C₁₂H₁₃NO₄S in P-1, No. 2 / r²SCAN+rVV10 / splitting of the top two valence bands 0.01 eV
LiHo3Ge2O8F2 in C2/c / DFT-r2SCAN / splitting of the top two valence bands 0.00 eV
K₃AcNb₂O₈ in P-3m1, No. 164 / DFT-r2SCAN / splitting of the top two valence bands 0.00 eV
Cs3Na2NpS6 in C2/m / r²SCAN+rVV10 / splitting of the top two valence bands 0.03 eV
K3Lu(PO4)2 in P-3 / DFT-r2SCAN / splitting of the top two valence bands 0.00 eV
K₂Zr(AsO₄)₂ in P-3, No. 147 / DFT-r2SCAN / splitting of the top two valence bands 0.00 eV
KIn₂PaCl₈ in P2/m, No. 10 / r²SCAN+rVV10 / splitting of the top two valence bands 0.20 eV
C₅H₄CaN₂O₅ in P2₁/c, No. 14 / r²SCAN+rVV10 / splitting of the top two valence bands 0.00 eV
KNa₂Mg₂H₇ in I4/mmm, No. 139 / r²SCAN+rVV10 / splitting of the top two valence bands 0.00 eV
K₂Tl₃Br₅ in C2/m, No. 12 / r²SCAN+rVV10 / splitting of the top two valence bands 0.03 eV
sodium tetrahydroborate in P4₂/nmc, No. 137 / DFT-r2SCAN / splitting of the top two valence bands 0.00 eV
RbTaWO6 in Ima2 / DFT-r2SCAN / splitting of the top two valence bands 0.00 eV
Na5AcO4 in C2/m / DFT-r2SCAN / splitting of the top two valence bands 0.29 eV
Ba₄HfO₆ in R-3c, No. 167 / DFT-r2SCAN / splitting of the top two valence bands 0.09 eV
tetragonal yttrium oxyfluoride / DFT-r2SCAN / splitting of the top two valence bands 0.20 eV
Cs2CaPuO6 in Fm-3m / DFT-r2SCAN / splitting of the top two valence bands 0.00 eV
KMgH₂F in P4/mmm, No. 123 / DFT-r2SCAN / splitting of the top two valence bands 2.61 eV
NaCa2AtO6 in P21/c / DFT-r2SCAN / splitting of the top two valence bands 0.00 eV
CaLa2F8 in C2/m / DFT-r2SCAN / splitting of the top two valence bands 0.08 eV
Ga₂TeS₂ in Cc, No. 9 / DFT-r2SCAN / splitting of the top two valence bands 1.07 eV
LaZn3P3 in P63/mmc / DFT-r2SCAN / splitting of the top two valence bands 0.00 eV
TiTeO₃F₂ in P2₁/m, No. 11 / r²SCAN+rVV10 / splitting of the top two valence bands 0.00 eV
BaAcF₅ in C2/c, No. 15 / DFT-r2SCAN / splitting of the top two valence bands 0.09 eV
K3TmNb2O8 in P-3m1 / DFT-r2SCAN / splitting of the top two valence bands 0.00 eV
GaTiTaO₆ in P4₂nm, No. 102 / DFT-r2SCAN / splitting of the top two valence bands 0.31 eV
cesium hydrosulfide in I4/m, No. 87 / r²SCAN+rVV10 / splitting of the top two valence bands 0.03 eV
NdMoO4Cl in Pbam / DFT-r2SCAN / splitting of the top two valence bands 0.00 eV
Ca₂AlO₃F in P4/nmm, No. 129 / DFT-r2SCAN / splitting of the top two valence bands 0.00 eV
K6ZnS4 in P63mc / r²SCAN+rVV10 / splitting of the top two valence bands 0.00 eV
Na₃Sc₃SnO₈ in R-3m, No. 166 / DFT-r2SCAN / splitting of the top two valence bands 0.00 eV
NaBi(SO₄)₂ in P2₁/m, No. 11 / DFT-r2SCAN / splitting of the top two valence bands 0.00 eV
Li2TlInS4 in I-4 / DFT-r2SCAN / splitting of the top two valence bands 0.00 eV